Computed values

[DFT (PBEsol)] tetragonal ordered In0.25Ga0.25Al0.5Sb (space group P-42m): incompressibility = 51 GPa
[SOGGA11] Mg2HfIn (space group P4/mmm): incompressibility = 59 GPa
[GFN1-xTB (tight binding)] tetragonal Pb4GeTe5 (space group I4/mmm): incompressibility = 94 GPa
[PET-MAD-S 1.6+D3(BJ) (machine-learned potential)] Sr3CaZn2N3Cl3 (space group Cm): incompressibility = 52 GPa
[PET-OMat-S (machine-learned potential)] tetragonal ordered AlP0.25As0.5Sb0.25 (space group P-4m2): incompressibility = 65 GPa
[PET-OMat-S (machine-learned potential)] tetragonal Zr3MoAu2 (space group P4/mmm): incompressibility = 132 GPa
[HSE06 hybrid DFT] hexagonal MgCuGa (space group P-62m): incompressibility = 73 GPa
[PET-OMAD-S (machine-learned potential)] cubic V2MoRu (space group Fm-3m): incompressibility = 239 GPa
[rVV10] trigonal SnSb4Se7 (space group P-3m1): incompressibility = 41 GPa
[SevenNet-l3i5 (machine-learned potential)] monoclinic ordered AlGaS2.5Se0.5 (space group C2): incompressibility = 87 GPa
[DFT (PBEsol)] rhombohedral IrNi2Ge4 (space group R-3m): incompressibility = 147 GPa
[PET-OMAD-S (machine-learned potential)] monoclinic HgIn2TeSe3 (space group Cm): incompressibility = 32 GPa
[PET-OMat-S (machine-learned potential)] orthorhombic ordered ScAgAl0.25In0.75 (space group Imm2): incompressibility = 74 GPa
[HSE06 hybrid DFT] tetragonal Ta3ZrW2 (space group P4/mmm): incompressibility = 195 GPa
[DFT (PBEsol)] triclinic AcAg2BSe3S (space group P1): incompressibility = 68 GPa
[HSEsol] rhombohedral Gd6TeO12 (space group R-3): incompressibility = 157 GPa
[HISS+SOC] tetragonal SrLa2S2F4 (space group I4/mmm): incompressibility = 94 GPa
[DFT (PBEsol)] triclinic ordered MgSn0.75Ge0.25N2 (space group P1): incompressibility = 133 GPa
[DFT (PBEsol)] monoclinic HfZr2BC (space group C2/c) (remark: doubtful: it relaxed to a cell whose proportions differ from the given one's by over 8%): incompressibility = 155 GPa
[MACE-MPA-0 (machine-learned potential)] AgFeI4 (space group I-4) (remark: not the ground state): incompressibility = 6 GPa
[DFT (PBEsol)] AlHf4N4 (space group I4/m): incompressibility = 213 GPa
[DFT (PBEsol)] orthorhombic Ag5Cu (space group Pmmm): incompressibility = 124 GPa
[DFT (PBEsol)] trigonal Pt3Zn2Sb (space group P-3m1): incompressibility = 145 GPa
[DFT (PBEsol)] monoclinic TaNbWRu3 (space group Pm): incompressibility = 281 GPa